First-principles data

A (010) slab of titanium platinum silicide TiPtSi2 (P21/m) (7.4 Å film) was studied in GGA-PBE, where its density of states within about 0.2 eV of the Fermi energy equals 0.792 states/eV per atom.

The (11-20) surface of TaVC (P3m1) (4.5 Å film) was studied in GGA-PBEsol, where its density of states within about 0.2 eV of the Fermi energy equals 0.913 states/eV per atom.